DFT results

We ran DFT (r2SCAN) on Sc7Ga2Te2 [Imm2] and found that its mean Sc Bader volume is 14.7 Å3, its mean Ga Bader volume is 35.6 Å3 and its mean Te Bader volume is 38.3 Å3. We ran r2SCAN+rVV10 on SnBiAsS [Pmm2] and found that its mean Sn Bader volume is 23.9 Å3, its mean Bi Bader volume is 26.3 Å3, its mean As Bader volume is 27.3 Å3 and its mean S Bader volume is 26.9 Å3. When Ba2MgCu3As4 [P-4m2] is calculated with DFT (r2SCAN), the mean Ba Bader volume is 24.9 Å3, the mean Mg Bader volume is 6.5 Å3, the mean Cu Bader volume is 15.2 Å3 and the mean As Bader volume is 26.9 Å3. We ran r2SCAN+U on RbCuPdF5 [Imma] and found that its mean Rb Bader volume is 25.2 Å3, its mean Cu Bader volume is 8.7 Å3, its mean Pd Bader volume is 16.9 Å3 and its mean F Bader volume is 14.0 Å3. We ran DFT (r2SCAN) on HfCuIn [Cmcm] and found that its mean Hf Bader volume is 16.6 Å3, its mean Cu Bader volume is 15.8 Å3 and its mean In Bader volume is 21.1 Å3. When BaLa5Cr5TiO18 [P3] is calculated with r2SCAN+U, the mean Ba Bader volume is 19.6 Å3, the mean La Bader volume is 17.4 Å3, the mean Cr Bader volume is 7.4 Å3, the mean Ti Bader volume is 6.7 Å3 and the mean O Bader volume is 11.5 Å3. We ran r2SCAN+U+rVV10 on K2PbVCl6 [P-1] and found that its mean K Bader volume is 22.7 Å3, its mean Pb Bader volume is 23.5 Å3, its mean V Bader volume is 11.4 Å3 and its mean Cl Bader volume is 32.6 Å3. We ran r2SCAN+rVV10 on Ba2MnGaSe5 [Cmc2_1] and found that its mean Ba Bader volume is 26.5 Å3, its mean Mn Bader volume is 12.2 Å3, its mean Ga Bader volume is 14.6 Å3 and its mean Se Bader volume is 33.4 Å3. When Y4NiMn3O12 [P-1] is calculated with r2SCAN+U, the mean Y Bader volume is 12.0 Å3, the mean Ni Bader volume is 8.5 Å3, the mean Mn Bader volume is 7.2 Å3 and the mean O Bader volume is 12.0 Å3. We ran r2SCAN+rVV10 on C6H18Cl4P2Si [P21/c] and found that its mean Si Bader volume is 5.0 Å3, its mean C Bader volume is 12.4 Å3, its mean P Bader volume is 10.5 Å3, its mean H Bader volume is 6.4 Å3 and its mean Cl Bader volume is 29.9 Å3. When Y2Sc3Ga4 [P2_1/c] is calculated with DFT (r2SCAN), the mean Y Bader volume is 17.6 Å3, the mean Sc Bader volume is 12.8 Å3 and the mean Ga Bader volume is 30.9 Å3. When BaTcO4Br [C2/m] is calculated with r2SCAN+rVV10, the mean Ba Bader volume is 25.6 Å3, the mean Tc Bader volume is 11.1 Å3, the mean O Bader volume is 18.4 Å3 and the mean Br Bader volume is 43.3 Å3. When Rb4Ag3Cl10 [I4/mmm] is calculated with r2SCAN+rVV10, the mean Rb Bader volume is 27.9 Å3, the mean Ag Bader volume is 15.4 Å3 and the mean Cl Bader volume is 29.7 Å3. We ran DFT (r2SCAN) on Li2PmErSe4 [P2/m] and found that its mean Li Bader volume is 4.1 Å3, its mean Pm Bader volume is 18.7 Å3, its mean Er Bader volume is 15.6 Å3 and its mean Se Bader volume is 36.6 Å3. We ran DFT (r2SCAN) on Mo6RuGa [Pm-3] and found that its mean Mo Bader volume is 15.2 Å3, its mean Ru Bader volume is 16.9 Å3 and its mean Ga Bader volume is 13.7 Å3. When RbNpSe2 [R-3m] is calculated with r2SCAN+rVV10, the mean Rb Bader volume is 28.6 Å3, the mean Np Bader volume is 22.6 Å3 and the mean Se Bader volume is 38.5 Å3. When NdPtSn [Pnma] is calculated with DFT (r2SCAN), the mean Nd Bader volume is 20.0 Å3, the mean Pt Bader volume is 27.3 Å3 and the mean Sn Bader volume is 22.3 Å3. We ran r2SCAN+rVV10 on BaLaRh [R-3m] and found that its mean Ba Bader volume is 42.8 Å3, its mean La Bader volume is 33.3 Å3 and its mean Rh Bader volume is 34.3 Å3. We ran DFT (r2SCAN) on CoNi6Zn3 [P2_1/m] and found that its mean Co Bader volume is 10.8 Å3, its mean Ni Bader volume is 11.4 Å3 and its mean Zn Bader volume is 10.9 Å3. When LiCdF3 [P6_322] is calculated with DFT (r2SCAN), the mean Li Bader volume is 2.8 Å3, the mean Cd Bader volume is 14.5 Å3 and the mean F Bader volume is 14.2 Å3. When La3FeO6 [Cmc2_1] is calculated with r2SCAN+U, the mean La Bader volume is 18.8 Å3, the mean Fe Bader volume is 10.5 Å3 and the mean O Bader volume is 15.4 Å3. When VW [P21/m] is calculated with DFT (r2SCAN), the mean V Bader volume is 11.0 Å3 and the mean W Bader volume is 18.1 Å3. We ran DFT (r2SCAN) on HfZr5Rh6 [C2/m] and found that its mean Hf Bader volume is 12.6 Å3, its mean Zr Bader volume is 13.8 Å3 and its mean Rh Bader volume is 22.3 Å3. When PdAlO2 [R-3m] is calculated with DFT (r2SCAN), the mean Pd Bader volume is 15.8 Å3, the mean Al Bader volume is 3.1 Å3 and the mean O Bader volume is 11.3 Å3. When Pt6Zn3Ga [P2_1/m] is calculated with DFT (r2SCAN), the mean Pt Bader volume is 17.5 Å3, the mean Zn Bader volume is 10.2 Å3 and the mean Ga Bader volume is 10.4 Å3. We ran r2SCAN+rVV10 on NaNdGa4Se8 [Fddd] and found that its mean Na Bader volume is 10.2 Å3, its mean Nd Bader volume is 20.5 Å3, its mean Ga Bader volume is 14.0 Å3 and its mean Se Bader volume is 32.8 Å3. We ran r2SCAN+rVV10 on YbCd(OH)2Br2 [P3m1] and found that its mean Yb Bader volume is 15.3 Å3, its mean Cd Bader volume is 17.3 Å3, its mean O Bader volume is 15.6 Å3, its mean H Bader volume is 2.3 Å3 and its mean Br Bader volume is 32.3 Å3. When Zr2GaSi [P21/m] is calculated with DFT (r2SCAN), the mean Zr Bader volume is 15.7 Å3, the mean Ga Bader volume is 20.4 Å3 and the mean Si Bader volume is 21.9 Å3. When Nb2Pd3 [I4/mmm] is calculated with DFT (r2SCAN), the mean Nb Bader volume is 14.1 Å3 and the mean Pd Bader volume is 17.1 Å3. We ran DFT (r2SCAN) on FeB-type YPt [Pnma] and found that its mean Y Bader volume is 15.1 Å3 and its mean Pt Bader volume is 29.0 Å3. When Rb2CaInBr5 [Cmc21] is calculated with r2SCAN+rVV10, the mean Rb Bader volume is 29.1 Å3, the mean Ca Bader volume is 13.9 Å3, the mean In Bader volume is 34.4 Å3 and the mean Br Bader volume is 42.7 Å3. We ran DFT (r2SCAN) on SrIr3Si2 [Imma] and found that its mean Sr Bader volume is 16.4 Å3, its mean Ir Bader volume is 21.2 Å3 and its mean Si Bader volume is 9.9 Å3.